Calculated properties

| formula | method | DOS near E_F (about ±0.4 eV) [states/eV per atom] |
|---|---|---|
| C15 NbCo2 | optB88-vdW | 1.547 |